DFT results

1. pre-reactive complex for the protonolysis reaction SiHCl$_2$OH + H$_2$O → SiCl$_2$(OH)$_2$ + H$_2$ in the gas phase, singlet: ωB97X-D3(BJ) H-H distance (bond that the reaction forms) 4.88 Å, H-H Mayer bond order (bond that the reaction forms) 0.00
2. TS of the protolysis SiH$_2$Cl$_2$(g) + CH$_3$C(O)OH(g) → SiHCl$_2$OC(CH$_3$)(O)(g) + H$_2$(g), singlet path: ωB97X-D3(BJ) H-H distance (forming bond) 1.00 Å, H-H Mayer bond order (forming bond) 0.42
3. the reactant complex of the gas-phase protolysis SiH(N(CH3)2)3 + HCOOH → Si(N(CH3)2)3(OCHO) + H2, singlet: ωB97X-D3(BJ) H-H distance (bond that the reaction forms) 3.04 Å, H-H Mayer bond order (bond that the reaction forms) 0.00
4. reactant complex of the gas-phase reaction MoH2Cp2 + Si(NH2)(OSiH3)3 → MoH(NHSi(OSiH3)3)Cp2 + H2, singlet; second reactant: a molecular model of an amino group on oxide; surface modeled: silicon oxynitride: ωB97X-D3(BJ) H-H distance (bond that the reaction forms) 2.09 Å, H-H Mayer bond order (bond that the reaction forms) 0.03
5. the transition state of the gas-phase reaction MoH2Cp2 + cyclo[NHSiH2NHSiH2] → MoH(cyclo[NSiH2NHSiH2])Cp2 + H2, singlet path; second reactant: a molecular model of a silazane ring of two Si; surface modeled: silicon nitride: ωB97X-D3(BJ) H-H distance (forming bond) 0.99 Å, H-H Mayer bond order (forming bond) 0.47